{"formula": "a-Sb₁₈Si₁₇Se₃₃.₁S₃₁.₉", "xc": "r2SCAN+D3", "remark": "a learned potential made the glass; the network and its density may be an artifact of the potential", "computed bandgap without tail states [eV]": 2.231}
{"formula": "Y2AuC", "sg": "P63/mmc", "case": "197Au Mössbauer spectrum", "xc": "r²SCAN", "ΔEQ(Au) [mm/s]": 1.68, "main component Vzz of the EFG tensor at Au [×10²¹ V/m²]": 15.9, "electric field gradient asymmetry η at the gold nucleus": 0.00}
{"formula": "Lu5Pd2Sb", "sg": "I4/mcm", "xc": "r²SCAN", "number of interstitial electrons per formula unit": 0.10}
{"formula": "Sr₂CaAu₄Ga₃", "sg": "P4̄m2, no. 115", "xc": "r²SCAN", "Pugh ratio (K/G)": 3.44}
{"formula": "Ba₃Sr₂Si₂N₆", "sg": "C2/c, no. 15", "case": "mobile electrons", "xc": "HSE06+SOC", "Seebeck coefficient S at T = 300 K and doping concentration 1e+21 cm⁻³ [μV K⁻¹]": -21}
{"formula": "BiAsSe3", "sg": "P21/m", "case": "Se vacancy, site 2e at 0.58 0.25 0.37", "xc": "DD-RSH-CAM", "remark": "further charges may be stable; By its imaginary polar vibration the perfect crystal would distort at 0 K, and these numbers are for the undistorted form", "charge-state transition level (2+/0) referenced to the VBM [eV]": 0.51, "charge-state transition level (2+/0) under the CBM [eV]": 0.14}
{"formula": "C₁₅H₁₂N₄O₂", "sg": "P1̄, no. 2", "xc": "r2SCAN+rVV10 shifted to the HSE06 gap", "reciprocal dispersive power": 5.0}
{"formula": "AgCuAl₂O₄", "sg": "P6̄m2, no. 187", "xc": "r2SCAN+SOC", "remark": "The undoped crystal's own electrons and holes change the coefficient by 10 μV/K or more up to 10¹⁸ per cm³ at 900 K, and the second set's often at heavier doping and lower temperature too. Those values hang on the gap, and on giving electrons and holes the same relaxation time. r2SCAN usually makes a gap too narrow. HSE06 gives these bands a gap of 2.34 eV", "600 K intrinsic carrier concentration [cm⁻³]": 2.2e+15}
{"formula": "stannite copper magnesium tin selenide", "case": "valence-band holes", "xc": "HSE06+SOC", "Seebeck coefficient S at T = 600 K and doping concentration 1e+18 cm⁻³ [μV K⁻¹]": 628, "Seebeck coefficient S at T = 600 K and doping concentration 1e+19 cm⁻³ [μV K⁻¹]": 431, "Seebeck coefficient S at T = 600 K and doping concentration 1e+20 cm⁻³ [μV K⁻¹]": 245, "Seebeck coefficient S at T = 600 K and doping concentration 1e+21 cm⁻³ [μV K⁻¹]": 110}
{"formula": "CaZrIrO6", "sg": "P-31c", "case": "193Ir Mössbauer spectrum", "xc": "r²SCAN", "ΔEQ(Ir) [mm/s]": 0.11, "main component Vzz of the EFG tensor at Ir [×10²¹ V/m²]": 0.72, "electric field gradient asymmetry η at the iridium nucleus": 0.26}
{"formula": "Fe9ZnGe2", "sg": "I4/mmm", "xc": "r2SCAN+SOC", "magneto-crystalline anisotropy energy density K_MCA [MJ/m³]": 1.76, "magnetocrystalline anisotropy (MCA) [meV per magnetic atom]": 0.18, "anisotropy field Ba [T]": 2.4, "κ (magnetic hardness)": 0.81, "theoretical maximum energy product [kJ/m³]": 675}
{"formula": "a-Ge₅Se₅₈Te₃₇", "xc": "r2SCAN+rVV10", "formation energy per atom (E_form) [eV/atom]": 0.053}